Computed values

According to r2SCAN+D3(BJ), SnSiO3 in Cmcm has a formation energy of -2.02 eV/atom.
According to optPBE-vdW, the (110) surface plane of Fe-Zn compound Fe8Zn in I4/mmm (11.9 Å thin film) has a net magnetic moment of 2.19 μB/atom.
At the r2SCAN+SOC level, the point defect v_Sc (q = 0) (site 3 of 3) in ordered ScTe0.25Se0.75 in Pmmm (32-site supercell, all Δμ = 0 relative to the elemental phases) (remark: doubtful: it includes the strain energy of another functional's geometry) shows a formation energy of 0.14 eV.
According to r²SCAN, the point defect W_Ru (next to 2 Al, 2 Rh, 4 Ru and 6 Ti) in Ti-Ru-Rh-Al compound Ti2Ru3RhAl2 in Pmm2 (1 out of 12) has a substitution energy of 2.62 eV.
According to SevenNet-l3i5 (machine-learned potential), the Mn-Pd-Ni compound Mn2PdNi9 in P4/mmm has an elastic constant C44 of 93.39 GPa and a Poisson's ratio (Hill average) of 0.330.
According to PBEsol, a slab cut parallel to the (010) plane of Bi2InSbTe6 (roughly 10 angstroms thick, using the ordered phase's crystallographic axes, outermost antimony atoms replaced by vanadium) has a density of states within about 0.2 eV of the Fermi level of 0.606 states/eV per atom, a spin polarisation near the Fermi level of 24.01 % and a largest spin moment on one atom of 2.513 μB.
According to optB86b-vdW, As substituting for S (site 6 of 8) in Ta2WMoS8 in P3m1 (1 in 32) has a density of states within about 0.4 eV of the Fermi level of 0.428 states/eV per atom.
At the r²SCAN level, mercury platinum chloride (HgPtCl6) in C2/m (remark: doubtful) shows a mean electron effective mass of 2.06 m_e.
According to r2SCAN+SOC, the point defect v_Cl (q = 0) in a sheet of AgBrCl (36-site supercell, all Δμ = 0 relative to the elemental phases) (remark: doubtful: it includes the strain energy of another functional's geometry) has a formation energy of 0.86 eV.
According to PBEsol, a slab cut parallel to the (001) plane of Fe-Ni compound FeNi2 (roughly 9 Å in thickness, outermost Fe sites occupied by Mn) has a net magnetic moment of 1.47 μB/atom.
At the r²SCAN level, the point defect v_Zn (q = 0) (site 5 of 5) in MgZn5S4Se2 in P3m1 (supercell of 36 atoms) (remark: doubtful: the moment doesn't fit the electron count, so bands are partly filled on this k-mesh) shows a net spin moment of the cell of 1.752 μB and a largest spin moment on one atom of 0.285 μB.
At the MS-PBEl level, the (010) surface plane of hafnium palladium antimonide (HfPdSb) in Pnma (8.7 Å thin film) shows a work function of 4.03 eV.
According to r²SCAN, YScCu2O2Te2 in P4mm has a mean electron effective mass of 1.21 m_e.
At the PBEsol level, lanthanum platinum telluride (La3PtTe2) in I4/mmm shows a lowest optical phonon at the zone centre (negative if imaginary) of 41.10 cm⁻¹.
According to HSE12, the (010) surface plane of Pd-Ag compound PdAg5 in Cmmm (12.0 Å thin film) (remark: doubtful: it includes the strain energy of another functional's geometry) has a surface energy of 0.84 J/m2.
According to r2SCAN+D3(BJ)-ATM, scandium titanium nitride (Sc3TiN4) in Cmmm has a density of states within about 0.4 eV of the Fermi level of 0.190 states/eV per atom.